DFT results

Zn2Cd4Te5Se in Cm by PET-MAD-S 1.6 (machine-learned potential) -> bulk modulus B_0 42 GPa
ordered Sn0.25Si0.75 in #187 by PBEsol -> frequency of the lowest Γ-point optical mode (negative values denote imaginary frequencies) 46.98 cm^-1
KLaS2 in #166, uniaxial [1-100] strain of +3% by SOGGA -> E_strain 5.231 meV atom⁻¹, uniaxial normal stress (compression negative) 2.071 GPa
LaPtGa3 in I4mm by PBEsol -> average volume per atom 20 Å3/atom